Computed values

compound & symmetry & case & method & remark & result \\
\hline
aqueous cleavage of the Si-Sb bond of SiH2(OH)-SbH2 (a cluster model of antimony-doped silicon) by water (helped by H3PO4) & - & 3 further explicit waters, etchant at 1 mol/L, direct path with no adduct & ωB97M-V/C-PCM//B3LYP-D4 & this method missed its lab check; the change with temperature is unreliable & log10 of the pseudo-first-order Eyring rate constant per bond in s⁻¹ at 80 °C and 1 mol/L etchant 0.1; log10 of the pseudo-first-order Eyring rate constant per bond in s⁻¹ at 160 °C and 1 mol/L etchant 0.6 \\
diamond cubic Si & Fd$\bar{3}$m & Au-In pair (Au$_\text{Si}$–In$_\text{Si}$), charge -1, spin 1/2, about Cs symmetry, nucleus: Si with 3 Si at 2.32 to 2.36 Å and 1 Au at 2.38 Å, with the most spin, mean of 2 alike & r2SCAN on HSE06 geometries & the isotropic part lacks core polarization & Fermi-contact hyperfine coupling a for silicon-29 -94.4 MHz; ²⁹Si dipolar hyperfine coupling T (A∥ = a$_{iso}$ + 2T) -21.2 MHz \\
the reaction Ru(C6H6)(chd)* + O* → Ru(cyclo[CCHCHCHCHCH])(chd)* + OH* on Ru(0001) precovered with 7.5 O per nm² & - & 1.59 nm² cell, chd: 1,3-cyclohexadiene & r2SCAN+rVV10//rev-vdW-DF2 & the same calculation in rev-vdW-DF2 missed its lab check on clean surfaces' barriers; a lower path, on which other bonds change too, may exist; the clean surface's cell may differ in width & transition-state energy relative to that on the clean surface, both referenced to the gas phase 1.38 eV \\
cubic Y2O3 & Ia-3 & Hf on Y's site next to a vacancy of O, charge 0, spin 1/2, on the Y site with 6 O at a mean 2.28 Å, about C1 symmetry, nucleus: O with 4 Y at 2.23 to 2.29 Å, 4.51 Å from the atom with the most spin & hybrid DFT (HSE06) & - & atomic p spin population ρ$_{p}$ (PAW sphere) 0.006 electrons \\
t-HfO$_{2}$ (space group P42/nmc) co-doped with 3.12% Al and 3.12% Y on cation sites plus 1.56% compensating V_O per O site & - & stress-free, one quasi-random Hf30AlYO63 cell & DFT (LDA) & the same calculation in r2SCAN+rVV10 missed its lab check; the tetragonal cell is distorted, and is tetragonal only on average & mean static relative permittivity at constant strain 37.4; smallest principal value of ε$_{r}$^S (static) 19.9; middle principal static relative permittivity at fixed strain 43.3; largest principal static dielectric constant at fixed strain 48.9 \\
aqueous [La(C2O4)(OH)(H2O)5] & - & dodecahedral, singlet, ligand bound by 2 carboxyl O; ligand, in any protonation state: oxalate & ωB97M-V/SMD//B3LYP-D4 with 12 explicit outer waters & - & sum of IAO charges on the outer-shell water molecules 0.00 e \\
adsorbed niobium cluster of 4 atoms on single-layer MoSe$_{2}$ & - & lowest form found, unreacted with the surface & rev-vdW-DF2 & the same calculation in r2SCAN+rVV10 missed its lab check; the program warned about an electronic state & binding energy of one atom to the rest of the adsorbed cluster, relative to an isolated adatom (positive if bound) 2.94 eV; binding energy per atom relative to free atoms (positive = bound) 4.61 eV \\
amorphous gallium zinc oxide with an atomic Ga:Zn ratio of 5:1 & - & O atom (bonded to 2 Ga and 1 Zn at 1.87 to 1.99 Å) (the lower in coupling of 2 such), defect-free, quenched sample 7 & LAK on r2SCAN geometries & such values missed their lab check; a learned potential made the glass & ¹⁷O quadrupolar coupling constant C_Q -3.81 MHz \\
4H-SiC & P6$_{3}$mc & Sc-C pair (Sc$_\text{Si}$–C$_\text{i}$), 4H polytype, charge -2, spin 1/2, on the quasi-cubic site of Si, about Cs symmetry, nucleus: Si with 4 C at 1.73 to 1.88 Å, 1.73 Å from the atom with the most spin, mean of 2 alike & PBEsol on HSE06 geometries & - & net unpaired spin inside the atomic Voronoi polyhedron 0.025 electrons \\
elementary step SiH$_{3}$N(CH$_{3}$)$_{2}$* → SiH$_{2}$N(CH$_{3}$)$_{2}$* + H* on the Si termination of tetragonal WSi$_{2}$(112) at 14.5 nm⁻² F precoverage & - & 1.24 nm² cell & harmonic transition-state theory on rev-vdW-DF2 & this method missed its lab check on clean surfaces' barriers; the layer has a lower arrangement that the search missed; the surface itself rearranges; the layer rearranges into a higher form than its reference, and a lower one may exist; may include a further rebuilding of the surface; any barrier to entering the layer is left out; may be too fast, as any rise to the separated fragments isn't counted & log10 of the reactive uptake coefficient at 300 °C, excluding site blocking by the layer -7.9 \\
reaction Al(EtCp)Cl* → AlCl* + (EtCp)* on Al-terminated NiAl(100) & - & - & rev-vdW-DF2 & this method missed its lab check; an adsorbate's ring lies on the surface, and has nearly left its metal; the barrier may be far too high, as the path may not begin at the reactant's lowest pose; no saddle, as the path falls straight to the products & energy barrier of the proposed pathway from the adsorbed reactant 0.57 eV \\
rhombohedral BaTiO$_{3}$ & - & Ba-site Ir (Ir$_\text{Ba}$), with the pure elements as reservoirs & r2SCAN with HSE06 band edges & not checked against measurements & midgap formation energy 8.32 eV; stable charge state q at midgap E$_{F}$ 1 e \\
gaseous MnBr(CO)4 & - & name: bromotetracarbonylmanganese & G0W0@ωB97X-D3(BJ)//ωB97X-D3(BJ) & not checked against measurements & electron binding energy of occupied level 1, numbered downward from the highest with degenerate levels taken together 8.9 eV; electron binding energy of occupied level 2, numbered downward from the highest with degenerate levels taken together 9.1 eV; electron binding energy of occupied level 3, numbered downward from the highest with degenerate levels taken together 9.2 eV; electron binding energy of occupied level 4, numbered downward from the highest with degenerate levels taken together 10.2 eV; electron binding energy of occupied level 5, numbered downward from the highest with degenerate levels taken together 10.3 eV; electron binding energy of occupied level 6, numbered downward from the highest with degenerate levels taken together 11.1 eV \\
bare Cu(110) surface & - & ordered monolayer of the thiol C6H6S (R-SH → RS* + ½ H2, R = phenyl) & BEEF-vdW on rev-vdW-DF2 geometries & this kind of calculation missed its lab check; without the metal adatoms that real thiolates bind; at one density or more, a ring has leant over, and binds through its carbons & coverage Γ of lowest E per molecule (tested at 3.19, 3.72 and 4.46) 4.46 molecules/nm² \\
a single Ir adatom on Fe(100) & - & - & RPBE & the same calculation in r2SCAN+rVV10 missed its lab check on barriers & adatom–surface atom exchange barrier, E$_{ex}$ 0.980 eV \\
amorphous In-Ga-Zn-O (In:Ga:Zn = 2:3:1) & - & In atom (bonded to 6 O; 3.99 Å from the defect) at an O vacancy with one H 2.1 Å away (charge -1; as H on metal; the missing O was bonded to 1 In and 2 Ga; the metals nearest to the vacant site are Ga at 1.6 Å, Ga at 1.6 Å, In at 2.3 Å, Ga at 3.5 Å and Ga at 3.8 Å) & DFT (r2SCAN) & such values missed their lab check, which had only other elements; a learned potential made the glass; metals trap two of the electrons, and in HSE06 such forms are almost never as stable as charge +1 & ¹¹⁵In C_Q -62 MHz; electric-field-gradient (EFG) asymmetry η 0.72 \\
dissociative electron ionisation of an isolated CHF$_{2}$CF$_{2}$CHF$_{2}$ molecule into CHF$_{2}$CF$_{2}$CF$_{2}$⁺, atomic hydrogen and 2 outgoing electrons & - & parent molecule: 1,1,2,2,3,3-hexafluoropropane & CCSD(T)//ωB97X-D3(BJ) & - & thermodynamic threshold energy at 0 K 13.28 eV \\
hexagonal GaN & - & Ca-S pair (Ca$_\text{Ga}$–S$_\text{N}$), charge +1, spin 1/2, about Cs symmetry, nucleus: S with 3 Ga at 2.23 to 2.24 Å and 1 Ca at 2.53 Å, part of the defect, 3.55 Å from the atom with the most spin & r2SCAN on HSE06 geometries & the isotropic part lacks core polarization & isotropic ³³S hyperfine constant -0.23 MHz; b(³³S) [A∥ = a + 2b] 0.74 MHz \\
bare Cu2O(111) & - & surface Cu atom (bonded to H and O; 1.0 Å below the adsorbate-free surface's top heavy atom; one of 2 alike) beside reacted SiH4 (split into SiH3 (on Cu and O) and H (on Cu)), coverage 0.81 per nm² & HSE06 ΔSCF on r2SCAN+rVV10 geometries & its lab check passed, but had no case like this; another termination may be more stable; the surface is metastable, as it has a lower form; includes a rearrangement of the slab; its calibration, in a metal, may not carry over; other products may be lower; less sure for a transition metal in a compound & BE(Cu 2p3/2) relative to E$_{vac}$ of the surface prior to adsorption (single-line experimental calibration) 937.94 eV \\
the reaction MoH2Cp2* → MoH2(Cp)* + (Cp)* on Si-terminated tetragonal MoSi2(112) precovered with 7.3 H per nm² & - & 1.65 nm² cell & harmonic transition-state theory on r2SCAN+rVV10//rev-vdW-DF2 & the same calculation in rev-vdW-DF2 missed its lab check on clean surfaces' barriers; the surface itself rearranges; the layer rearranges into a higher form than its reference, and a lower one may exist; DFT didn't follow the whole path; may be too fast, as any rise to the separated fragments isn't counted & log10 k$_{fwd}$ (s⁻¹) at 200 °C -11.3; log10 k$_{fwd}$ (s⁻¹) at 300 °C -7.2; log10 k$_{fwd}$ (s⁻¹) at 400 °C -4.3; log10 of the reactive uptake coefficient at 300 °C, excluding site blocking by the layer -11.3 \\
gaseous YI2 & - & name: yttrium diiodide & binary-encounter-Bethe (BEB) theory on G0W0 levels//ωB97X-D3(BJ) & not checked against measurements & total electron-impact ionization cross section at 8 eV 0.344 Å²; total electron-impact ionization cross section at 10 eV 0.893 Å²; total electron-impact ionization cross section at 12 eV 3.40 Å²; total electron-impact ionization cross section at 15 eV 7.00 Å²; total electron-impact ionization cross section at 20 eV 11.0 Å²; total electron-impact ionization cross section at 30 eV 15.2 Å² \\
gaseous SiCl2(NMe2)2 & - & name: dichlorobis(dimethylamino)silane & binary-encounter-Bethe (BEB) theory on G0W0 levels//ωB97X-D3(BJ) & this method missed its lab check & total electron ionization (EI) cross-section maximum 26.5 Å² \\
β-ZrF$_{4}$ (100) surface & - & ligand transfer F* + Zn(CH3)2 → CH3* + ZnF(CH3), which hands CH3 to a top Zr atom (originally bonded to 6 F), 1.54 nm² cell & r2SCAN+rVV10 & this method missed its lab check on barriers; the saddle covers only part of the step; the saddle may be that of another motion & activation energy E$_{a}$, referenced to the adsorbed state 0.07 eV; TS energy relative to separated reactants -0.59 eV; reverse activation barrier relative to the adsorbed products 0.13 eV; effective activation energy E$_{a}$,eff (largest uphill climb from any state to a later one, desorption included) 1.96 eV \\
amorphous SiO2 with 4.1 OH per nm² & - & reaction O-H* + O-SnMe(NMe2)2* → (O)2SnMe(NMe2)* + HNMe2 (later ligand exchange; following O-H* + SnMe(NMe2)3 → O-SnMe(NMe2)2* + HNMe2; the grafted Sn is bonded to one O of the surface), 1.45 nm² cell & HSE06-D3(BJ)//r2SCAN+rVV10 & r2SCAN+rVV10 missed its lab check on barriers; a higher saddle may lie on the way; one patch of a glass that a learned potential made & activation energy 0.50 eV; activation barrier for the reverse reaction, starting from the adsorbed products 0.82 eV; maximum rise in energy from any state to a later one on the full reaction and desorption profile 0.95 eV \\